Computed values

We ran optB88-vdW on Rb replacing Sr (site 2 of 3) in trigonal Sr3Mn2FeO9 (P3m1) (site fraction 1/9) and found that its electronic density of states near the Fermi level (within about 0.4 eV) is 0.298 states/eV per atom, its spin polarization around the Fermi energy is 11.57 %, its M_tot per cell is 11 μB and its maximum local spin moment is 2.749 μB.

When tetragonal Li4Rh2AlGa (P-4m2) is calculated with HSE06, the electronic density of states near the Fermi level (within about 0.4 eV) is 0.242 states/eV per atom.

We ran LDA on a neutral vacant Ni site in cubic Ni3Bi2Se2 (I213) (28-atom supercell) and found that its electronic density of states near the Fermi level (within about 0.4 eV) is 0.406 states/eV per atom.

When Ga replacing As in tetragonal ScPd5As (P4/mmm) (site fraction 1/4) is calculated with r2SCAN-L, the electronic density of states near the Fermi level (within about 0.4 eV) is 0.212 states/eV per atom.

When orthorhombic Sn4Cd5PbSe2Te8 (Amm2) is calculated with r2SCAN, the electronic density of states near the Fermi level (within about 0.4 eV) is 0.165 states/eV per atom.

When a neutral vacant Nb site (14-fold site) in tetragonal Nb3Ru4Al (P4/mmm) (32-atom supercell) is calculated with HISS, the electronic density of states near the Fermi level (within about 0.4 eV) is 0.352 states/eV per atom.

We ran HSE06 on trigonal Zr6FeBi2 (P31m) and found that its electronic density of states near the Fermi level (within about 0.4 eV) is 0.660 states/eV per atom.

We ran mBEEF on triclinic La2PtAuGe4 (P-1) (remark: doubtful) and found that its electronic density of states near the Fermi level (within about 0.4 eV) is 0.333 states/eV per atom.

We ran HSE06 on rhombohedral BaSi2 (R-3m) and found that its electronic density of states near the Fermi level (within about 0.4 eV) is 0.230 states/eV per atom.

We ran r2SCAN on Cu replacing Ag (site 1 of 3) in orthorhombic Ba2Ag4Ga3Al (C222) (site fraction 1/12) and found that its electronic density of states near the Fermi level (within about 0.4 eV) is 0.536 states/eV per atom.

When Hg replacing Al (8-fold site) in monoclinic Ca3Ag2Al9 (C2/m) (site fraction 1/18) is calculated with PBEsol, the electronic density of states near the Fermi level (within about 0.4 eV) is 0.278 states/eV per atom.

We ran HISS on Zr replacing Ta (site 3 of 3) in tetragonal Ta3NbMo4 (P4/mmm) (site fraction 1/12) and found that its electronic density of states near the Fermi level (within about 0.4 eV) is 0.688 states/eV per atom.

We ran HISS on a neutral Al vacancy in Ti2ZnAl (P4/mmm) (32-atom cell) and found that its electronic density of states near the Fermi level (within about 0.4 eV) is 0.635 states/eV per atom.

When neutral B at an interstitial site in orthorhombic LaScNi10 (Pmmm) (24-atom supercell) is calculated with PBEsol, the electronic density of states near the Fermi level (within about 0.4 eV) is 1.145 states/eV per atom, the spin polarization around the Fermi energy is -16.28 %, the M_tot per cell is 3.213 μB and the maximum local spin moment is 0.303 μB.

We ran TM on Au replacing Al (site 4 of 4) in monoclinic Mo3Al8 (C2/m) (site fraction 1/24) and found that its electronic density of states near the Fermi level (within about 0.4 eV) is 0.327 states/eV per atom.

We ran r2SCAN on Hf substituting for Ca in CaPtPdIn (F-43m) (1 in 8) and found that its electronic density of states near the Fermi level (within about 0.4 eV) is 0.439 states/eV per atom.